Calculated properties

* SnGe3(SeO3)8 [P21/c], As on Se's site: derived from HSE06, and from the study of a defect (r2SCAN+rVV10, against HSE06's band edges, with one trapped carrier's self-interaction removed) distance from the dopant's acceptor transition level to the nearer of the VBM and CBM 2.48 eV
* CdZn2O3 [R3m, no. 160], Li-on-Zn substitution: derived from HSE06 and from a hydrogen-like model (on r2SCAN+rVV10's band mass) distance from the dopant's acceptor transition level to the nearer of the VBM and CBM 0.18 eV